TiNbMo6 (P4/mmm) by GAM → average DOS within approximately ±0.4 eV of the Fermi level 0.686 states/eV per atom